S1 Se5 Zn6 in P31m by r²SCAN => harmonic mean of the directional hole effective masses 0.361 m0, energy of mixing ΔE_mix (reference states: ZnS and ZnSe, both in space group P63mc) 3.382 meV atom⁻¹
Ta2FeCoPt4 in Cmmm by HSE => formation energy from the elements -0.75 eV atom⁻¹
Hf3 In1 V2 in Cmmm by HSE => magnetization M 0.83 μB/atom
Ca1 Co2 Ge2 Y1 in P-3m1 by HSE => compression modulus 86 GPa